gas-phase MoO₂I fragmenting into MoO₂ and atomic iodine
functional: ωB97M-V//ωB97X-D3(BJ)
remark: not checked against measurements
bond dissociation energy at 0 K: 3.06 eV

Al(CH₃)BrCl* → Al(CH₃)Br* + Cl* on the Al-terminated Al₃Ta(110) surface
functional: harmonic transition-state theory on optB88-vdW//rev-vdW-DF2
remark: the same calculation in rev-vdW-DF2 missed its lab check on barriers; no saddle was found on the path
log10 of the forward rate constant in s⁻¹ (200 °C): 8.5
log10 of the forward rate constant in s⁻¹ (300 °C): 9.4
log10 of the forward rate constant in s⁻¹ (400 °C): 10.1
log10 of the reaction probability per collision from the gas (300 °C): 0.0

a-InGaZnO₄ obtained at a quenching rate of 270 K ps⁻¹, Zn atom (bonded to 4 O; to 3 O without the defect; 3.43 Å from the defect) at an O vacancy holding one H (charge -1; as H on metal; the missing O was bonded to 2 In and 1 Ga; nearest metals Zn at 1.7 Å, In at 2.0 Å, In at 2.5 Å, Zn at 3.0 Å and Ga at 3.5 Å)
functional: DFT-r2SCAN
remark: such values missed their lab check; a learned potential made the glass; it may ionize in a larger cell; metals trap two of the electrons, and in HSE06 such forms are almost never as stable as charge +1
quadrupole coupling C_Q of ⁶⁷Zn: -24.1 MHz
field-gradient asymmetry η: 0.75

elementary step CH₃CH(C)NC(CH₃)N* + * → CH₃C(N)N* + CH₃CHC* on Co(0001)
functional: r2SCAN+rVV10//rev-vdW-DF2
remark: the same calculation in rev-vdW-DF2 missed its lab check
activation barrier from the adsorbed reactant: 0.47 eV

zirconium (No. 194), Ta diffusion via vacancies, on Zr's site, paired with a vacancy of Zr
functional: DFT-r2SCAN
magnetic moment of Ta (at the transition state): 0.0 μB
relaxation volume (at the transition state): -18.8 Å³
shortest Ta-Zr distance (at the transition state): 2.72 Å

the gas-phase ion-pair formation e⁻ + GaMe(dmae) → GaMe⁺ + dmae⁻ + e⁻, dmae: 2-dimethylaminoethoxo
functional: B2GP-PLYP-D3(BJ)//ωB97X-D3(BJ)
remark: not checked against measurements
thermochemical threshold energy at 0 K: 8.97 eV

gas-phase dissociative ionization e⁻ + MoEtCl4 → MoCl4 + C2H5⁺ + 2 e⁻
functional: PBE0-D3(BJ)//ωB97X-D3(BJ)
remark: not checked against measurements
thermochemical threshold energy at 0 K: 9.07 eV

hydroxylated monoclinic HfO2(-111), with 2.3 terminal OH and 2.3 bridging OH per nm², C atom (bonded to 3 H and C) of intact adsorbed butanal, coverage 0.76 per nm²
functional: r2SCAN ΔSCF on r2SCAN+rVV10 geometries
remark: not checked against measurements; a bond of the surface opens
core-level C 1s binding-energy shift (relative to C bonded to 3 H and C in gaseous butanal): -1.04 eV
initial-state part of the C 1s shift (relative to C bonded to 3 H and C in gaseous butanal): -0.17 eV
final-state (screening) part of the C 1s shift (relative to C bonded to 3 H and C in gaseous butanal): -0.87 eV

dipolar dissociation (DD) channel e⁻ + MoO₂H → H⁻ + [MoO₂]⁺ + e⁻ (gas phase)
functional: B2GP-PLYP-D3(BJ)//ωB97X-D3(BJ)
remark: not checked against measurements; spin-contaminated
thermochemical threshold energy at 0 K: 11.11 eV

wz-Al₀.₆₇Sc₀.₃₃N with Ti and compensating vacancies on 12.5% and 4.17% of the cation lattice sites, respectively, stress-free, one quasi-random Al24Sc16Ti6N48 cell, uniform polarization reversal through the layered hexagonal structure
functional: r2SCAN+rVV10
remark: not checked against measurements
switching barrier: 17.2 meV per formula unit
energy of the reversed state relative to the start, with the dopants left in place: 3.0 meV per formula unit
spontaneous polarization (half the charge switched along c): 78.8 μC/cm²

gaseous ZrI2
functional: ωB97M(2)//PBE0-D3(BJ)
remark: a ground state's spin is unsure
energy of the broken-symmetry singlet relative to the triplet: 14.6 kJ/mol

a free-standing (112) film of 8 cation layers cut from tetragonal (P42/nmc) Hf0.5Zr0.5O2, indexed on a 3.6 × 3.6 × 5.2 Å cell, Hf and Zr in alternate planes, with 1 × (O replaced by NH) on each face per 37 Å² cell
functional: r2SCAN+rVV10
remark: not checked against measurements; it may have no barrier to the lower form; sensitive to the arrangement of H; only metastable
change from the bulk in the spacing between cation layers 1 and 2 (counted from the face with the higher vacuum level): -14.8 %
change from the bulk in the spacing between cation layers 2 and 3 (counted from the face with the higher vacuum level): 7.9 %
change from the bulk in the spacing between cation layers 3 and 4 (counted from the face with the higher vacuum level): -1.2 %
change from the bulk in the spacing between cation layers 4 and 5 (counted from the face with the higher vacuum level): -0.1 %
change from the bulk in the spacing between cation layers 5 and 6 (counted from the face with the higher vacuum level): 0.9 %
change from the bulk in the spacing between cation layers 6 and 7 (counted from the face with the higher vacuum level): 4.2 %

Sn_Si in TiSi₂(111) (C54 phase, Si termination, depth 0.6 Å), axes a < b < c
functional: r2SCAN+rVV10 on rescaled rev-vdW-DF2 geometries
remark: the same calculation in rev-vdW-DF2 missed its lab check on pure metals; the clean surface is partly reconstructed
substitution energy (Sn taken from solid α-Sn, Si returned to solid Si): 0.16 eV
segregation energy (from the like site 4.4 Å deep, negative if this site is favored): -1.19 eV

Al(acac)(CH3) adsorbed on Rh(211), acac: acetylacetonate
functional: rev-vdW-DF2
net Bader charge on the adsorbate: 0.61 e
work function change on adsorption (one adsorbate per 1.07 nm²): -0.94 eV
highest harmonic wavenumber of the adsorbate: 3062 cm-1

alpha-aluminium oxide (No. 167), Mn_Al, charge +1, 3 unpaired electrons, no free-carrier scattering, 1e20 defects/cm³, 300 K, relaxation-time approximation
functional: r2SCAN + T-matrix and Boltzmann transport
remark: this method missed its lab check on dopants that give free carriers; the defect's scattering is probably a little low; leaves out scattering by the defect's spin or reorientation
phonon frequency (below which 50% of the heat is carried): 4.7 THz
phonon mean free path (below which 50% of the heat is carried): 57 nm

polycrystalline NiSi line of MnP type with a 0.5 nm non-conducting liner, trench twice as deep as wide, 295 K, diffuse walls, grains as long as the conductor is wide
functional: r2SCAN + a Boltzmann-Landauer line model
remark: not checked against measurements; some of the line model's inputs missed their lab checks; the grain boundaries' resistance may not be converged; the grain boundaries' resistance may depend on the cell
resistance per length (8 nm wide trench): 4850 Ω/μm
resistance per length (10 nm wide trench): 2450 Ω/μm
resistance per length (15 nm wide trench): 747 Ω/μm
resistance per length (20 nm wide trench): 334 Ω/μm
resistance per length (50 nm wide trench): 31.2 Ω/μm

C (Fd-3m), interstitial Cr, neutral, 1e20 defects/cm³, 300 K, relaxation-time approximation
functional: PBEsol (partly with r2SCAN force constants) + T-matrix and Boltzmann transport
remark: the same calculation in r2SCAN missed its lab check; from a small supercell, whose images affect the defect strongly; rough, as a distortion around the defect is nearly unstable
phonon frequency (below which 50% of the heat is carried): 12 THz
phonon mean free path (below which 50% of the heat is carried): 57 nm

copper, vacancy-assisted diffusion of substitutional Pd on Cu sites, path: the lowest for long-range travel
functional: DFT-PBEsol
remark: a rival form or path lies close; this method missed its lab check
lowest principal value of the saddle's elastic dipole less the ground state's orientation average (positive if it expands the crystal): -3.5 eV
middle principal value of the saddle's elastic dipole less the ground state's orientation average (positive if it expands the crystal): 0.7 eV
highest principal value of the saddle's elastic dipole less the ground state's orientation average (positive if it expands the crystal): 5.6 eV

NH₂OH-induced Ge-O bond rupture in the Ge(OH)₃-OGe(OH)₃ cluster model of GeO₂ in aqueous media with the reagent's O as the donor atom, 3 further explicit waters, etchant at 1 mol/L, an alternative to the lowest path found, associative path
functional: ωB97M-V/C-PCM//B3LYP-D4
remark: this method missed its lab check
Gibbs energy barrier at 25 °C (largest rise from the reactants or any minimum reached first): 58.4 kJ/mol

In at the coincidence interface of Cu(111) with bcc Ta(110), one solute atom per 0.78 nm², matched at 14:10 surface cells, rotated by 10.2°, Ta strained by 3.1% and -2.7%
functional: RPBE
remark: the same calculation in r2SCAN missed its lab check; an idealized interface, with no sites tried inside the Ta; the conductor would break within itself first
Rice-Wang change in the work of separation per solute atom (negative if embrittling) (solute on the Cu fracture surface): -0.67 eV

α-cristobalite SiO2(101) with 4.9 single silanols per nm², O atom (in C9H17N2O3Zr; bonded to H and O; accepting an H bond from O, donating an H bond to O) of the adsorbed product of the step O-Zr(C5H5)(NMe2)2* + O3 → O-Zr(C5H5)(NMe2)(NMeCH2-OOOH)* (earlier: ZrCp(NMe2)3 binds at O-H and loses NMe2 as HNMe2), coverage 0.61 per nm²
functional: r2SCAN ΔSCF on r2SCAN+rVV10 geometries
remark: not checked against measurements; the product may have lower forms; less sure, as electrons probably drifted into a level that the hole pulls down
core-level O 1s binding-energy shift (relative to O bonded to O in gaseous O3): -2.61 eV
final-state (screening) part of the O 1s shift (relative to O bonded to O in gaseous O3): -1.49 eV

single O atom adsorbed on a suspended h-BN monolayer
functional: r2SCAN+rVV10
remark: such values missed their lab check
transition level above valence band (0/-1): 2.58 eV
transition level relative to the vacuum level (0/-1): -3.47 eV
transition level above valence band (-1/-2): 5.76 eV
transition level relative to the vacuum level (-1/-2): -0.28 eV

polar orthorhombic (Pca21) ZrO₂ with Sr on 3.12% of the cation sites and compensating vacancies on 1.56% of the O sites, (111) film at +1% biaxial strain, one quasi-random Zr31SrO63 cell, uniform polarization reversal with oxygen crossing the cation planes, through Pbcm
functional: HSE06 on r2SCAN+rVV10 geometries
calculated band gap (at the transition state): 4.9 eV

gas-phase reaction e + CF₃OO → CF₃O + O⁺ + 2e, parent molecule: trifluoromethylperoxyl radical
functional: r2SCAN-D4//ωB97X-D3(BJ)
remark: not checked against measurements
thermochemical threshold energy at 0 K: 16.37 eV

CH3CH(CH3)O adsorbed on W(110)
functional: rev-vdW-DF2
net Bader charge on the adsorbate: -0.64 e
work function change on adsorption (one adsorbate per 1.14 nm²): -0.76 eV
highest harmonic wavenumber of the adsorbate: 3016 cm-1

β-Si₃N₄(0001) (NH₂: 6.0 nm⁻², NH: 6.0 nm⁻²), etch step (*N)2(*NH)Hf(NH2) + HF(g) + H2O(g) → (*N)2(*NH)HfF + H2O(g) + NH3(g) (HF replacing NH2, with H2O as the proton's relay; Hf in place of the reacting Si atom; the site also has a dative bond to *NH), 1.50 nm² cell
functional: r2SCAN+rVV10
length of the new Hf-F bond in the product: 1.96 Å

clean Si(111)-2×2 with adatoms, band of the scissor of PH2 bonded to Si (one mode per cell) at the reacting site after the step PH3(g) → PH2* + H* (at an adatom and the nearest rest atom (bare Si and bare Si)), 1.5 nm² cell
functional: rev-vdW-DF2
remark: the product may have lower forms
harmonic wavenumber: 1039 cm-1

the reaction BH3* + Cl* → BH2* + HCl* on Mo(321)
functional: r2SCAN+rVV10//rev-vdW-DF2
remark: not checked against measurements
reaction energy (each species adsorbed separately): 2.27 eV

amorphous In-Ga-Zn-O (In:Ga:Zn = 3:1:2), O atom (bonded to 1 In and 2 Ga; 2.77 Å from the defect) at an O vacancy holding two H (charge +2; as one H on metal and a hydroxyl; the missing O was bonded to 2 In, 1 Ga and 1 Zn; nearest metals In at 2.0 Å, In at 2.2 Å, Ga at 2.2 Å, Zn at 2.9 Å and Ga at 3.4 Å)
functional: HSE06 on r2SCAN geometries
remark: such values missed their lab check; a learned potential made the glass
quadrupole coupling C_Q of ¹⁷O: 5.50 MHz

3C-SiC (F-43m), Er on C's site
functional: DFT-HSE06
remark: a lower state may be missing; not checked against measurements
lowest stable charge: 0.00 e

elementary step OSiO* → SiO* + O* at the Al/Sc-terminated (111) surface of Al₃Sc
functional: harmonic transition-state theory on RPBE//rev-vdW-DF2
log10 of the forward rate constant in s⁻¹ (200 °C): 9.7
log10 of the forward rate constant in s⁻¹ (300 °C): 10.2
log10 of the forward rate constant in s⁻¹ (400 °C): 10.5
log10 of the backward rate constant in s⁻¹ (300 °C, per site at unit coverages): 8.0

zinc(II) oxide, (Cu_Zn + Vac_O) complex, charge +2, spin 1/2, about Cs symmetry, nucleus: O with 1 Cu at 1.85 Å and 3 Zn at 1.97 to 2.02 Å, 1.85 Å from the atom with the most spin, mean of 2 alike
functional: PBEsol on HSE06 geometries
isotropic ¹⁷O hyperfine coupling a: -8.05 MHz
axial ¹⁷O hyperfine coupling b (A∥ = a + 2b): -16.2 MHz
quadrupole coupling eQVzz/h of ¹⁷O: -1.58 MHz
net spin on the atom (in its Voronoi cell): 0.098 electrons